Simulation summary

PdRh3Ni4As2P2 (Fmm2) was studied in r2SCAN, where its lattice constant a equals 7.127 Å, its lattice constant b equals 7.129 Å, its lattice constant c equals 11.98 Å, its density equals 9.404 g/cm³ and its mean distance to the nearest neighbour equals 2.289 Å. FePtZnCu (I-4m2) was studied in vdW-DF2, where its volume equals 15 Å³/atom.